hydroxylated α-cristobalite SiO2(101) (single silanols, 4.9 OH/nm²), reaction O-SiH(OH)2* + H2O → O-Si(OH)3* + H2 (co-reactant's ligand exchange; following O-H* + SiH(NMe2)3 → O-SiH(NMe2)2* + HNMe2 and then O-SiH(NMe2)2* + H2O → O-SiH(NMe2)(OH)* + HNMe2 and then O-SiH(NMe2)(OH)* + H2O → O-SiH(OH)2* + HNMe2; the grafted Si is bonded to one O of the surface), lateral cell size 1.63 nm² | HSE06-D3(BJ)//r2SCAN+rVV10 | slab ε_LUMO referenced to the vacuum level (after the step, any evolved gas removed): -1.30 eV